DFT results

[r2SCAN] amorphous In-Zn oxide (In:Zn = 1:1), Zn atom (bonded to 4 O; 2.80 Å from the defect) at interstitial H (charge -1; as H on metal; nearest metals In at 1.8 Å, Zn at 1.9 Å, In at 2.5 Å, In at 2.8 Å and Zn at 2.8 Å) (remark: not checked against measurements; a learned potential made the glass; usually not the lowest form at this charge; without the cell's charged background, about 0.2 eV higher per unit of positive charge; with the core hole its sign may differ): initial-state zinc 1s core-electron binding energy minus its mean value in the film without defects = -0.17 eV, initial-state Zn 1s core-level binding energy shift relative to the same atom in the defect-free structure = 0.09 eV
[r2SCAN] a-In–Ga–Zn–O with cation ratio In:Ga:Zn = 5:1:3, In atom (bonded to 5 O; 3.83 Å from the defect) at an O vacancy (charge 0; the missing O was bonded to 3 In and 1 Zn; nearest metals Zn at 1.6 Å, In at 2.0 Å, In at 2.2 Å, In at 2.4 Å and In at 3.6 Å) (remark: such values missed their lab check, which had only other elements; a learned potential made the glass; it may ionize in a larger cell): ¹¹⁵In NMR quadrupolar coupling parameter C_Q = 184 MHz, asymmetry parameter η of the electric field gradient tensor = 0.17